Computed values

Hafnium replacing yttrium (Hf_Y) (8-fold site) in Y3TaO7 (Cmcm) (site fraction 1/12) was studied in HSE, where its calculated largest E_g near the Fermi energy equals 3.293 eV, its calculated HOMO-LUMO gap equals 1.547 eV, its cell spin magnetic moment equals 1 Bohr magnetons and its largest atomic spin magnetic moment equals 0.387 Bohr magnetons.